DFT results

As measured, unstrained La2Ti2O7 (P21) has an optical gap of 4.0 eV. orthorhombic lanthanum dititanate (space group No. 36) (+2.4% shear strain between [010] and [100]) was studied in DFT (LDA), where its theoretical direct band gap equals 2.891 eV.
Sn3S2Se4 (space group No. 156) was studied in DFT (LDA), where its theoretical direct band gap equals 0.793 eV.
Experimentally, Si3N4 (γ, spinel, Fd-3m) has a band gap of 5.05 eV (direct). beta-Si3N4 (space group P63/m) was studied in mBJ, where its theoretical direct band gap equals 5.825 eV.
Ge2Si (space group No. 44) was studied in DFT (PBE), where its theoretical direct band gap equals 0.729 eV.
WSiO4 (space group No. 113) was studied in HSE06@PBE, where its theoretical direct band gap equals 1.162 eV.
LaLuAl2O6 (space group P4/mmm) was studied in HSE06@PBE, where its theoretical direct band gap equals 5.432 eV.
Within GW (G0W0 from PBE), MgCdSSe (space group No. 156) is found to have a theoretical direct band gap of 2.325 eV.
In experiments on Hf3N4 (cubic Th3P4 type, I-43d), the band gap is 1.8 eV (nearly direct; spectroscopy combined with theory, soft X-ray spectroscopy). Hf3N4 (space group I-43d) was studied in GLLB-SC, where its theoretical direct band gap equals 3.756 eV.